[r²SCAN with HSE06 band edges] YSi on Si(110), with segregated S (remark: this method failed its lab check): Ec − EF at the interface = 0.54 eV, EF − Ev at the interface = 0.58 eV
[HSE06] Zr in place of Mo at the interface of MoSi2(001) on Si(110), 1.59×10¹⁴ per cm² (remark: an idealized interface; the same calculation in r2SCAN failed its lab check): n-type Schottky barrier ΦBn = 0.67 eV, hole Schottky barrier height = 0.48 eV
[r²SCAN+rVV10 with HSE06 band edges] 1L InSe on an Ag(100) electrode (remark: this method failed a lab check: a barrier's change between two contacts, against spectra): Ec − EF at the interface = 0.099 eV, EF − Ev at the interface = 2.313 eV
[r²SCAN+rVV10 with HSE06 band edges] Au(111) in contact with LiNbO3(11−20) (lithium niobate type): Ec − EF at the interface = 1.40 eV
[r²SCAN+rVV10 with HSE06 band edges] LaMg(100)/hexagonal BN(0001) stack (remark: this method failed a lab check: a barrier's change between two metals on one substrate): Ec − EF at the interface = 1.16 eV, EF − Ev at the interface = 4.36 eV
[r²SCAN with hybrid band edges] amorphous Ga2Ti2O7 on GaN (remark: a learned potential made the glass; this method failed a lab check: barrier for electrons): electron barrier from the semiconductor into the insulator = 1.292 eV
[r²SCAN with HSE06 band edges] Ge(110)–ZrRu interface (remark: this method failed its lab check): Ec − EF at the interface = 0.58 eV, EF − Ev at the interface = 0.07 eV
[r²SCAN with hybrid band edges] a-TiO1.71N0.19/GaN (remark: a learned potential made the glass; this method failed a lab check: barrier for electrons): electron barrier from the semiconductor into the insulator = 0.40 eV